r2SCAN+rVV10 shifted to the HSE06 gap gives C6H4F2O in No. 19 a refractive index for 589 nm light polarised parallel to the a-axis of 1.73, a refractive index at 589 nm for light polarized along b of 1.85 and a refractive index at 589 nm for light polarized along c of 1.66. r2SCAN+rVV10 shifted to the HSE06 gap predicts that Ba3O2Cl2 in No. 12 has a refractive index at 589 nm for light polarized at 29° to a of 1.74, a refractive index at 50° from [001] at a wavelength of 589 nm of 1.77 and a refractive index at 589 nm for light polarized along b of 1.77. r2SCAN+rVV10 shifted to the HSE06 gap predicts that Na2Tl2P2S6 in No. 12 has a refractive index for 589 nm light polarised parallel to the a-axis of 2.33, a refractive index at 589 nm for light polarized along b of 2.47 and a refractive index along c* at a wavelength of 589 nm of 2.49. r2SCAN+rVV10 shifted to the HSE06 gap gives orthorhombic acetic acid (C2H4O2) a refractive index for 589 nm light polarised parallel to the a-axis of 1.60, a refractive index at 589 nm for light polarized along b of 1.48 and a refractive index at 589 nm for light polarized along c of 1.52. r2SCAN shifted to the HSE06 gap predicts that RbZn4As3 in No. 166 has a n_o(589 nm) of 3.87 and a refractive index at 589 nm for light polarized along c of 3.76. r2SCAN shifted to the HSE06 gap predicts that RbLiGa2H8 in R-3 has a n_o(589 nm) of 1.71 and a refractive index at 589 nm for light polarized along c of 1.70. r2SCAN+rVV10 shifted to the HSE06 gap gives Ca2YbSbBr3 in No. 123 a n_o(589 nm) of 2.36 and a refractive index at 589 nm for light polarized along c of 2.64. r2SCAN+rVV10 shifted to the HSE06 gap predicts that Ba3B2S6 in C2/c has a refractive index at 589 nm for light polarized at 40° to a of 2.05, a refractive index at 30° from [001] at a wavelength of 589 nm of 2.22 and a refractive index at 589 nm for light polarized along b of 2.22. r2SCAN+rVV10 shifted to the HSE06 gap gives RbAuSe in No. 63 a refractive index for 589 nm light polarised parallel to the a-axis of 2.07, a refractive index at 589 nm for light polarized along b of 2.43 and a refractive index at 589 nm for light polarized along c of 2.54. r2SCAN shifted to the HSE06 gap predicts that Ga27As25N2 in No. 1 has a refractive index at 23° from [001] at a wavelength of 589 nm of 3.62, a refractive index at 589 nm for light polarized at 28° to a of 3.72 and a 589 nm refractive index along an indicatrix axis inclined at 40° to b of 3.83. r2SCAN shifted to the HSE06 gap gives SrZnBe2F8 in C2/m a refractive index at 589 nm for light polarized along b of 1.39, a 589 nm index of refraction with vibration direction approximately normal to (100) of 1.40 and a refractive index at 5° from [001] at a wavelength of 589 nm of 1.41. r2SCAN+rVV10 shifted to the HSE06 gap gives K2NaP in No. 194 a n_o(589 nm) of 2.89 and a refractive index at 589 nm for light polarized along c of 2.98.